Task: estimate the r2SCAN on r2SCAN+rVV10 geometries result for one He atom in methyl-terminated OSG (SiCOH) with Me/Si = 1.0 (Si₂₂C₂₂O₃₃H₆₆ cell) (at one cell's bottleneck, centred 1.73 Å from the nearest atom of the undisturbed glass, closest contact He to H 2.23 Å) (remark: not checked against measurements; the glass is a bond-switching model).
Answer: bottleneck energy of the easiest permeation path through the glass, relative to the permeant in vacuum 0.11 eV and diffusion barrier (highest point on the lowest-barrier path through the glass, relative to the lowest-energy site) 0.10 eV

Task: estimate the r2SCAN result for crystalline germanium (Fd-3m) with 3.4×10²⁰ cm⁻³ of antimony impurities occupying 0.781% of the lattice sites (periodic array of neutral dopants, at the undoped r2SCAN lattice, no spin-orbit coupling, conduction band edge taken at L) (remark: not checked against measurements).
Answer: E_F relative to the CB edge (undoped host, rigid bands, equal number of added electrons) 0.291 eV and density of states at the Fermi energy for a rigid-band model of the pristine host with equal electron density 1.9e+21 per eV per cm³

Task: estimate the scalar-relativistic r2SCAN result for the C–Hg pair (neutral atoms, isolated) (lowest electronic state found, spin-unrestricted).
Answer: number of spin-up minus spin-down electrons with the atoms 1.1 Å apart 2, number of spin-up minus spin-down electrons with the atoms 1.2 Å apart 2, number of spin-up minus spin-down electrons with the atoms 1.3 Å apart 2, number of spin-up minus spin-down electrons with the atoms 1.4 Å apart 2, number of spin-up minus spin-down electrons with the atoms 1.5 Å apart 2 and number of spin-up minus spin-down electrons with the atoms 1.6 Å apart 2

Task: estimate the r2SCAN on HSE06 geometries result for Ti on the Zr site in monoclinic ZrO₂ in P2₁/c (charge +1, spin 1/2, about C1 symmetry, nucleus: Ti with 7 O at 1.86 to 2.29 Å, part of the defect, 2.07 Å from the atom with the most spin) (remark: not checked against measurements; a lower, rearranged state exists).
Answer: C_Q(⁴⁷Ti) 16.2 MHz

Q: What does PBE0-D3(BJ)//ωB97X-D3(BJ) give for the gas-phase dissociation GeEtCl3 → GeEtCl2 + Cl (remark: not checked against measurements)?
A: The dissociation energy at 0 K is 3.96 eV.

Task: estimate the r2SCAN+rVV10 result for one CO molecule in hydrogenated amorphous silicon-carbon alloy (a-SiC:H) with 42 at.% H (model composition Si₄₀C₄₄H₆₀) (at one cell's bottleneck, centred 1.62 Å from the nearest atom of the undisturbed glass, closest contact O to H 2.02 Å, at the transition state) (remark: the glass is a bond-switching model; for the intact gas, which may also react with the glass).
Answer: q_Bader(molecule) -0.10 e, intramolecular bond length 1.143 Å, maximum host-atom displacement 1.02 Å and strain energy of the glass network 0.43 eV

Q: What does RPBE//rev-vdW-DF2 give for CH3C(CH2)N adsorbed on Si-terminated Mo3Si(110) (remark: the same calculation in rev-vdW-DF2 missed its lab check)?
A: The formation energy relative to CH₄(g), NH₃(g) and H₂(g) is 3.53 eV.

Q: What does DD-RSH-CAM give for Sr on In's site in ZnInGaO4 in R3m (remark: a lower state may be missing; the host's gap may be too wide; this method missed its lab check)?
A: The charge-state transition level (0/−) referenced to the VBM is 1.67 eV and the charge-state transition level (0/−) under the CBM is 2.80 eV.